Calculated properties

DFT (PBEsol) run on VPbGe2 [P4/mmm] finished: energy of formation = 0.51 eV per atom
PET-MAD-S 1.6 (machine-learned potential) run on Zn3Pb2SeTe4 [Imm2] finished: energy of formation = -0.46 eV per atom
SevenNet-l3i5 (machine-learned potential) run on Ni2In-type Mg2Sn [P63/mmc] finished: energy of formation = -0.13 eV per atom [expt.: Mg2Sn (Fm-3m): formation enthalpy -76.57 kJ/mol]
BLYP run on In2PSb [R-3m] finished: energy of formation = 0.05 eV per atom
r2SCAN meta-GGA run on aluminum nitride [P6_3/mmc] (remark: doubtful: it includes the strain energy of another functional's geometry) finished: energy of formation = -1.06 eV per atom [expt.: AlN (hexagonal, P63mc): formation enthalpy -318 kJ/mol (298 K)]
DFT (PBEsol) run on WTiO5 [I4mm] finished: energy of formation = -2.43 eV per atom
r2SCAN+rVV10 run on WZrC [Pm] (remark: doubtful: it includes the strain energy of another functional's geometry) finished: energy of formation = 0.03 eV per atom
DFT (PBEsol) run on WC-type niobium nitride finished: energy of formation = -1.56 eV per atom [expt.: NbN (hexagonal): formation enthalpy -55.9 kcal/mol (298 K)]
DFT (PBEsol) run on InScNP [P3m1] (remark: doubtful: it includes the strain energy of another functional's geometry) finished: energy of formation = -0.68 eV per atom
DFT (PBE) run on NbAgO2S [Ima2] finished: energy of formation = -1.44 eV per atom
rev-vdW-DF2 run on In2SbCl [P-6m2] finished: energy of formation = -0.28 eV per atom
r2SCAN meta-GGA run on TiZrBa2O6 [Fm-3m] (remark: doubtful: it includes the strain energy of another functional's geometry) finished: energy of formation = -3.52 eV per atom